Computed values

Compound & System & Method & Remark & Solute segregation energy, referenced to a substitutional site in bulk NiAl (negative values favour segregation) [eV] \\
\hline
Ti-for-Al substitution at the Σ5 (210)[001] symmetric tilt grain boundary in NiAl of CsCl type & solute on the Al site 2.1 Å away from the interface plane, boundary area of 0.73 nm² per solute atom & r2SCAN & not checked against measurements & -0.17 \\